{"formula": "Zn8SeTe7", "sg": "Pmm2", "case": "+2.4% shear strain between [100] and [001]", "xc": "TPSSh", "energy at which optical absorption first reaches 10 per micrometre [eV]": 3.051, "reflectivity R(λ = 589 nm) [%]": 25.54, "n(589 nm)": 3.042, "n(193 nm)": 1.820}
{"formula": "YAlPAs", "sg": "Cm", "xc": "PBEsol", "energy at which optical absorption first reaches 10 per micrometre [eV]": 1.320, "reflectivity R(λ = 589 nm) [%]": 45.38, "n(589 nm)": 4.545, "extinction coefficient at 589 nm": 1.592, "n(193 nm)": 1.366, "extinction coefficient at 193 nm": 2.401}
{"formula": "InGa4AlN6", "sg": "Pmm2", "xc": "HSE06", "energy at which optical absorption first reaches 10 per micrometre [eV]": 4.198, "reflectivity R(λ = 589 nm) [%]": 14.97, "n(589 nm)": 2.262, "extinction coefficient at 589 nm": 0.000, "n(193 nm)": 2.649, "extinction coefficient at 193 nm": 0.466}
{"formula": "Cu2ZnSiTe4", "sg": "Aem2", "xc": "PBE0", "energy at which optical absorption first reaches 10 per micrometre [eV]": 2.510, "reflectivity R(λ = 589 nm) [%]": 30.62, "n(589 nm)": 3.476, "extinction coefficient at 589 nm": 0.085, "n(193 nm)": 2.666, "extinction coefficient at 193 nm": 2.075}